Computed values

With r2SCAN+rVV10//rev-vdW-DF2, we obtain for the decomposition of surface-bound BOH to surface-bound OH and boron adatom on W(110) (remark: not checked against measurements) a reaction energy (each species adsorbed separately) of -0.12 eV. With rev-vdW-DF2//r2SCAN+rVV10, we obtain for the reaction O-H* + Ru(tmm)(CO)3 → O-Ru(CO)3(tmm·H)* (Ru(tmm)(CO)3 = tricarbonyl(trimethylenemethane)ruthenium) at a full inhibitor layer of acetylacetone (enol) (bound by Hacac + OH* → C5H7O2* + H2O; 3.6 per nm²), less one molecule per cell, on amorphous Al₂O₃ with 7.2 OH/nm² (surface cell area 1.11 nm²) (remark: not checked against measurements; one patch of a glass that a learned potential made; the slab has a lower form) a reaction energy (from the separated reactants to the adsorbed products) of 0.53 eV. Calculations on the reaction Mo(HBr)(NH2)* → Mo(NH2)* + HBr* on Mo/N-terminated β-Mo2N(001) with rev-vdW-DF2 (remark: this method puts whole depositions too far uphill) yield a reaction energy (each species adsorbed separately) of 0.13 eV. With optB88-vdW//rev-vdW-DF2, we obtain for AlH₂I_ads → AlH₂_ads + I_ads on aluminum-terminated Al₃Ta(110) (remark: this method puts whole depositions too far uphill) a reaction energy (each species adsorbed separately) of 0.43 eV. Calculations on the reaction GaCH3* → Ga* + CH3* (decomposition of an adsorbed fragment; the group's CH3 moves to a surface Ge atom that is two bonds from its site) bridging the two atoms of one dimer (Ge and Ge) on otherwise clean 1 ML Ge/Si(001)-(2×1) (2.36 nm² supercell) with r2SCAN+rVV10 (remark: not checked against measurements; the initial surface has a lower form; the surface rearranged as it relaxed) yield a reaction energy of -0.95 eV. With rev-vdW-DF2, we obtain for the reaction CH3CH(CH3)N* + O* → CH3C(CH3)N* + OH* on Ni(111) (remark: not checked against measurements) a reaction energy (each species adsorbed separately) of 0.15 eV. With rev-vdW-DF2, we obtain for the reaction CHCHO* → C2H2* + O* on Ru(10-11) (remark: not checked against measurements) a reaction energy (each species adsorbed separately) of -1.03 eV. Calculations on the reaction Ni(CH3N(CH3)CH2CHN(CH3)CH3)* → Ni* + CH3N(CH3)CH2CHN(CH3)CH3* on Ni-terminated δ-Ni2Si(100) (axes b < a < c) with r2SCAN+rVV10//rev-vdW-DF2 (remark: this method puts whole depositions too far uphill) yield a reaction energy (each species adsorbed separately) of 0.15 eV. Calculations on the decomposition of surface-bound CHCHCHCHCHCHCHCH to surface-bound CHCHCHCHCHCHCCH and hydrogen adatom on Cu(111) with r2SCAN+rVV10//rev-vdW-DF2 (remark: not checked against measurements) yield a reaction energy (each species adsorbed separately) of 0.48 eV. Calculations on the reaction Hacac* → acac* + H* on Pt(111) (Hacac: acetylacetone (enol), acac: acetylacetonate) with r2SCAN+rVV10//rev-vdW-DF2 (remark: not checked against measurements) yield a reaction energy (each species adsorbed separately) of 0.18 eV. Calculations on the reaction Si-O + NH3 → Si-NH2 + H-O of one molecule with one Si-O bond in amorphous Si4O5N2 (at one 1.62 Å bond picked as typical, with the attacked Si bonded to 3 O and 1 N, and the leaving O to 2 Si at an angle of 124° to the bond) with rev-vdW-DF2 on r2SCAN+rVV10 geometries (remark: the same calculation in r2SCAN+rVV10 missed its lab check on reaction energies; a learned potential made the glass; other bonds change too; the attacked bond doesn't fully break) yield a reaction energy (from the free gas and the empty glass, negative if favourable) of 1.35 eV. Calculations on breakdown of BHOH already adsorbed on molybdenum (321) into BH* and OH* with rev-vdW-DF2 (remark: not checked against measurements) yield a reaction energy (each species adsorbed separately) of -0.59 eV. Calculations on the etch step (*N)3Si(NH2) + H2O(g) → (*N)2Si(NH2)(OH) + *NH (H2O breaking the Si-N back bond) on amorphous Si3N4 with 4.3 NH2 and 4.3 NH per nm² (at the Si that starts bonded to N at 1.72, N at 1.75, N at 1.77 and N at 1.77 Å, whose 1.77 Å bond breaks, 1.16 nm² cell) with r2SCAN+rVV10 (remark: not checked against measurements; its edge-sharing tetrahedra may be unusually reactive; one patch of a glass that a learned potential made; one site of one small amorphous model; the surface is metastable, as it has a lower form) yield a reaction energy (from the separated reactants to the product) of 0.81 eV. Calculations on the reaction CNH2* → CNH* + H* on Si-terminated ZrSi2(021) (axes c < a < b) with r2SCAN+rVV10//rev-vdW-DF2 (remark: not checked against measurements) yield a reaction energy (each species adsorbed separately) of -0.40 eV. With r2SCAN+rVV10//rev-vdW-DF2, we obtain for CH₂CC* decomposition to CH₂* and C2* over the N-terminated (101̄1) facet of epsilon-TaN (remark: not checked against measurements) a reaction energy (each species adsorbed separately) of -0.10 eV. With rev-vdW-DF2//r2SCAN+rVV10, we obtain for the reaction Ru(tmm)(CO)3 → Ru(tmm)(CO)2* + CO (Ru(tmm)(CO)3 = tricarbonyl(trimethylenemethane)ruthenium) at a full inhibitor layer of butylphosphonic acid (bound by BuPO3H2 + OH* → PC4H10O3* + H2O; 3.3 per nm²) on amorphous HfO₂ with 6.7 OH/nm² (surface cell area 1.19 nm²) (remark: not checked against measurements; one patch of a glass that a learned potential made) a reaction energy (from the separated reactants to the adsorbed products) of 2.81 eV.